DFT results

Compound, Space group, Functional, Remark, Lowest phonon frequency ω_min (imaginary shown as negative) [cm-1], max. phonon frequency [cm-1], Highest zone-center longitudinal optical phonon frequency [cm-1]
Ta2O5, C2, DFT-r2SCAN, has imaginary modes, -147, 843, 831